Simulation summary

When the initial uptake of Hf(NO3)4 after the inhibitor (dimethylamino)trimethylsilane (100 Pa; a layer with a one-molecule gap in each cell wherever it stays) on bare W(110) versus amorphous Si3N4 with 4.3 NH2 and 4.3 NH per nm² (precursor gas at 10 Pa) is calculated with transition-state theory on optB88-vdW//r2SCAN+rVV10 (no better than guessing on published processes) (remark: r2SCAN+rVV10 missed its lab check on sticking probabilities; first steps on ideal surfaces, not a film's selectivity; one patch of a glass that a learned potential made; the slab has a lower form; this approach missed its lab check on selectivity; uptake on Si3N4 may be too high; uptake on W(110) may be too high), the log10 of the uptake selectivity for W(110) over Si3N4 (ratio of rates) at 150 °C is 0.0, the log10 of the uptake selectivity for W(110) over Si3N4 (ratio of rates) at 250 °C is 0.5 and the log10 of the uptake selectivity for W(110) over Si3N4 (ratio of rates) at 350 °C is 1.4.